DFT results

* Sn3PbSi (R3m), in the Sn3GeSi lattice: GGA-PBE average nearest-neighbour interatomic distance 2.655 Å, average distance from the Pb site to its 4 nearest neighbors 2.762 Å
* Sn2PtS5Se (Cm), (100)-plane biaxial strain: +3%, cell clamped out of plane: PBE+D3(BJ) (remark: doubtful: the k-points may have missed a band edge, or a crossing of bands) electron band mass 1.21 m₀
* NbTi3Si4 (Pmmm), (001) plane strained biaxially by -1.2%: PET-OMat-S (machine-learned potential) strain energy E_s 2.886 meV atom⁻¹, mean biaxial stress (tension positive) -2.497 GPa
* AuZn (Pm-3m), in the MnZn lattice: AM05 density of states within about 0.4 eV of the Fermi energy 0.219 states/eV per atom
* Fe2Co3Ag3 (P4mm), -0.75% uniaxial strain along [001]: GGA-PBE density of states within about 0.2 eV of the Fermi energy 0.760 states/eV per atom, maximum spin magnetic moment on a single atom 2.868 Bohr magnetons
* nickel: MACE-MPA-0 (machine-learned potential) bulk modulus K 216 GPa [experiment: bulk modulus = 190 GPa (polycrystal, 300 K)]
* Pt10In2CS (Pmmm), 3 GPa: PET-MAD-S 1.6 (machine-learned potential) (remark: doubtful: it relaxed to a cell whose proportions differ from the given one's by over 8%) mean atomic volume 15 Å³ per atom
* Ca2LaFeO6 (R-3), (0001) plane strained biaxially by -1.2%: PET-OMat-S (machine-learned potential) mean atomic volume 13 Å³ per atom